| Compound | Method | Remark | ΔE of reaction with adsorbates at infinite separation [eV] |
|---|---|---|---|
| OH* + * → H* + O* on Si-terminated Mo3Si(110), with * a surface site | r²SCAN+rVV10//rev-vdW-DF2 | not checked against measurements | 0.08 |